According to r2SCAN, AlIn2GaSe4 (I222) has a V/N of 26.2 Å³ per atom. According to PBEsol, rhombohedral ordered In0.5Ga0.5AlO3 (R3, #146) (remark: doubtful) has a m_h* (harmonic average over directions) of 1.885 m₀. According to r2SCAN, monoclinic HfZr2Ti3N6 (Cm, #8) has a unit cell dimension a of 13.64 angstrom, a lattice constant b of 3.120 angstrom, a c of 6.239 angstrom and a β angle of the conventional unit cell of 103.4 degrees. According to PBEsol, a (101) film of MoCo (about 8 Å thick ({111} on the underlying cubic axes), with Rh for the outermost Co) has a DOS near E_F (about ±0.2 eV) of 1.095 states/eV per atom. At the PBEsol level, the rhombohedral ordered Sc0.75Al0.25N (11-20) surface (R-3m, #166) (4.7-Å-thick slab) shows a mean nearest-neighbour distance of 2.070 angstrom, a separation of the film's two opposite outermost atomic planes of 3.058 angstrom and a shortest interatomic distance d_min of 1.918 angstrom. At the HSE06@PBE level, a free-standing 2D crystal of monoclinic SnSSe (Cm, #8) (2L) shows a calculated lowest direct bandgap of 1.498 eV. At the r2SCAN level, Hf substituting for Ti in β-Ti3Au (Pm-3n) (4.17% Hf) shows a DOS near E_F (about ±0.4 eV) of 1.000 states/eV per atom. According to PBE, ThMn12-type Be12Ti has a DOS near E_F (about ±0.4 eV) of 0.219 states/eV per atom.